Simulation summary

According to PET-OMAD-S (machine-learned potential), L12 NaPb₃ has an E_f of -0.13 eV atom⁻¹. According to WC, Zn₂HfGeO₆ (space group R3, No. 146) has an E_f of -2.12 eV atom⁻¹. According to GGA-PBEsol, Mg2Zn4S3Te3 (space group Cm) has an E_f of -0.71 eV atom⁻¹. At the AM05 level, InAlO₃ (space group C2/m, No. 12) shows an E_f of -2.19 eV atom⁻¹. According to r²SCAN+D3(BJ), WTiSe₄ (space group Pmma, No. 51) has an E_f of -0.82 eV atom⁻¹. At the PET-OMat-S (machine-learned potential) level, NbS2 (space group P63/mmc) (remark: doubtful: it includes the strain energy of another functional's geometry) shows an E_f of -0.99 eV atom⁻¹. In experiments on NbS2 (phase not stated), the formation enthalpy is -356 kJ/mol, or -1.23 eV/atom (298.15 K). According to GGA-PBE, rock salt lanthanum arsenide (space group Fm3̄m, No. 225) has an E_f of -1.57 eV atom⁻¹. When it is measured, the formation enthalpy is -73 kcal/mol (NaCl structure). At the r²SCAN level, Co3Fe3P4 (space group Pmm2) (remark: doubtful: it includes the strain energy of another functional's geometry) shows an E_f of -0.31 eV atom⁻¹.